Calculated properties

| crystal | space group | method | compression modulus [GPa] | expt. |
|---|---|---|---|---|
| CuGeO3 | R-3 | r2SCAN+U | 74 | CuGeO3 (Pmma): bulk modulus 40 GPa |
| ZnAlF5 | C2/c | DFT-r2SCAN | 67 | - |